DFT results

[RPBE//r2SCAN+rVV10] OH-terminated α-cristobalite SiO2(101), 4.9 single SiOH/nm², reaction O-SbCl2* + H2O → O-SbCl(OH)* + HCl (co-reactant's ligand exchange; following O-H* + SbCl3 → O-SbCl2* + HCl; the grafted Sb is bonded to one O of the surface), surface supercell of 1.63 nm² (remark: r2SCAN+rVV10 missed its lab check on barriers; a barrierless path may exist; the products lie above the transition state; the saddle covers only part of the step): activation barrier from the adsorbed state = 0.75 eV, ΔE‡ measured from the infinitely separated reactants = 0.37 eV, E_a,overall incl. desorption (largest energy increase from any state to a later one) = 0.83 eV
[rev-vdW-DF2//r2SCAN+rVV10] Ge(100)-(2×1):F with one F per dimer atom, etch step Br2(g) → Br (on a further Ge and a further Ge) + Br (on the site's own Ge), with the surface's Ge-Ge parted, and Ge-F formed (the first reaction of Br2 near the Ge-Ge back bond of (*Ge)2GeF2; once the site has reacted with 1 F2), in-plane cell area of 1.28 nm² (remark: r2SCAN+rVV10 missed its lab check on barriers; another bond may react more easily): energy barrier from the adsorbed reactants to the transition state = 0.24 eV, transition-state energy minus the sum of the isolated reactant energies = -0.01 eV, backward barrier = 1.38 eV, overall activation energy (maximum energy increase from any state to any subsequent state) = 0.24 eV